DFT results

Within MACE-MPA-0+D3(BJ) (machine-learned potential), rhombohedral In3GaTe4 (R3m) is found to have a compression modulus of 19 GPa.
tetragonal MgTeO4 (I-4) was studied in HSEsol, where its average volume per atom equals 22.3 Å^3/atom.
Sn2PbSi5 (P-42m) (-2.25% uniaxial strain along [001]) was studied in GGA-PBEsol (remark: without LO-TO splitting), where its ω_max(Γ) equals 424 1/cm.
Within HSE06+D3(BJ), rhombohedral germanium diselenide (R-3m) (in the unit cell of HfSe2) (remark: without LO-TO splitting) is found to have an ω_max(Γ) of 291 1/cm.
Within DD-r2SCANH, ZnTa2O6 (P42/mnm) (+3% uniaxial strain along [001], other dimensions held) is found to have a theoretical E_g of 4.95 eV. Experimentally, unstrained ZnTa2O6 (Pbcn) has a band gap of 4.36 eV.
Within r²SCAN, rhombohedral Mg2Zn3S4Se (R3m) (remark: without LO-TO splitting) is found to have an ω_max(Γ) of 400 1/cm.
Within MACE-MPA-0 (machine-learned potential), orthorhombic Ca2NiPtGa (Imm2) (under 6 GPa pressure) is found to have a lowest Γ-point phonon frequency excluding acoustic modes (imaginary reported as negative) of 95.35 1/cm.
cubic Ca2ScRuO6 (Fm-3m) was studied in rMS-RPBEl (remark: not the ground state), where its highest spin magnetic moment among all atomic sites equals 2.006 μ_B.
Within AM05, CsAlSi (P-6m2) is found to have a heat of formation of -0.03 eV/atom.
Within HISS, triclinic Ge3CO8 (P1) (in the unit cell of Si3CO8) is found to have a theoretical E_g of 7.34 eV.
Within MACE-MPA-0 (machine-learned potential), trigonal NbTi2SiC4 (P3m1) is found to have an average volume per atom of 12.9 Å^3/atom.
Within r²SCAN, TiAlB4 (P6/mmm) (1 + 1 superlattice) is found to have an electron-phonon resistivity at 300 K of 11.5 micro-ohm cm.